{"formula": "initially clean Si(100)-p(2×2) with buckled dimers after adsorption of 1.7 N atoms per nm²", "case": "removal of one surface atom as Si(g), 1.18 nm² cell", "xc": "r2SCAN+rVV10", "remark": "not checked against measurements; a rebuilt layer, which a real surface needn't reach; an upper bound", "ΔE_rem (minimum over sites found, any ligands supplied by the surface) [eV]": 5.31}
{"formula": "AlN(10-10) surface carrying 6.5 adsorbed chlorine atoms per nm², with no adsorbates beforehand", "case": "removal of one surface atom as AlCl3(g), 0.93 nm² cell", "xc": "RPBE//r2SCAN+rVV10", "remark": "not checked against measurements; a rebuilt layer, which a real surface needn't reach; an upper bound", "ΔE_rem (minimum over sites found, any ligands supplied by the surface) [eV]": 4.22}
{"formula": "NbN(100) surface carrying 2.6 adsorbed hydrogen atoms per nm², with no adsorbates beforehand", "case": "removal of one surface atom as NbH(g), 0.78 nm² cell", "xc": "RPBE//r2SCAN+rVV10", "remark": "not checked against measurements; an upper bound", "ΔE_rem (minimum over sites found, any ligands supplied by the surface) [eV]": 7.25}
{"formula": "Br-substituted bixbyite Y2O3(111) (initially bare, 1.5 O nm⁻² replaced, 2 Br for each)", "case": "removal of one surface atom as YBr3(g), 1.94 nm² cell", "xc": "r2SCAN+rVV10", "remark": "not checked against measurements; an upper bound", "ΔE_rem (minimum over sites found, any ligands supplied by the surface) [eV]": 8.34}
{"formula": "initially bare GaN(10-10), after adsorbing 18.3 H per nm²", "case": "removal of one surface atom as NH3(g), 0.99 nm² cell", "xc": "HSE06//r2SCAN+rVV10", "remark": "not checked against measurements; a rebuilt layer, which a real surface needn't reach; an upper bound", "ΔE_rem (minimum over sites found, any ligands supplied by the surface) [eV]": 2.26}
{"formula": "N-adsorbed NiSi(010) (7.1 atoms/nm² on the bare surface, Pnma setting with b shortest)", "case": "removal of one surface atom as Ni(g), 1.13 nm² cell", "xc": "rev-vdW-DF2//r2SCAN+rVV10", "remark": "not checked against measurements; a rebuilt layer, which a real surface needn't reach; an upper bound; the starting surface has a lower form", "ΔE_rem (minimum over sites found, any ligands supplied by the surface) [eV]": 6.44}
{"formula": "HCl/a-InGaZnO4 (coverage 6.0 nm⁻², clean starting surface)", "case": "removal of one surface atom as InCl3(g), 1.16 nm² cell", "xc": "HSE06//r2SCAN+rVV10", "remark": "not checked against measurements; a rebuilt layer, which a real surface needn't reach; an upper bound; one patch of a glass that a learned potential made", "ΔE_rem (minimum over sites found, any ligands supplied by the surface) [eV]": 3.51}
{"formula": "GaAs(110) surface carrying 13.3 adsorbed oxygen atoms per nm², with no adsorbates beforehand", "case": "removal of one surface atom as GaO(g), 1.35 nm² cell", "xc": "rev-vdW-DF2//r2SCAN+rVV10", "remark": "not checked against measurements; a rebuilt layer, which a real surface needn't reach; an upper bound", "ΔE_rem (minimum over sites found, any ligands supplied by the surface) [eV]": 4.69}
{"formula": "O-covered Ag(111) at a coverage of 20.8 O atoms/nm², starting from the clean surface", "case": "removal of one surface atom as AgO(g), 0.86 nm² cell", "xc": "RPBE//r2SCAN+rVV10", "remark": "not checked against measurements; a rebuilt layer, which a real surface needn't reach; an upper bound; the slab may be too thin", "ΔE_rem (minimum over sites found, any ligands supplied by the surface) [eV]": 2.51}
{"formula": "H-terminated 4H-SiC(000-1) (one H per top C atom) after adsorption of 24.4 O per nm²", "case": "removal of one surface atom as SiO(g), 0.98 nm² cell", "xc": "RPBE//r2SCAN+rVV10", "remark": "not checked against measurements; a rebuilt layer, which a real surface needn't reach; an upper bound; on the hexagonally stacked one of this polytype's two terraces", "ΔE_rem (minimum over sites found, any ligands supplied by the surface) [eV]": 6.50}
{"formula": "initially bare β-Si3N4(10-10), after replacing 3.0 N per nm² by 3 Br each", "case": "removal of one surface atom as SiBr4(g), 1.32 nm² cell", "xc": "RPBE//r2SCAN+rVV10", "remark": "not checked against measurements; a rebuilt layer, which a real surface needn't reach; an upper bound; this coverage is unstable against its neighbours, or a lower structure was missed", "ΔE_rem (minimum over sites found, any ligands supplied by the surface) [eV]": 2.92}
{"formula": "originally adsorbate-free diamond(100) with rows of non-buckled dimers in 2×1 order, with 19.8 Cl nm⁻² added by adsorption", "case": "removal of one surface atom as CCl2(g), 1.01 nm² cell", "xc": "HSE06//r2SCAN+rVV10", "remark": "not checked against measurements; a rebuilt layer, which a real surface needn't reach; an upper bound; r2SCAN+rVV10's magnetism here may be an artefact", "ΔE_rem (minimum over sites found, any ligands supplied by the surface) [eV]": 3.95}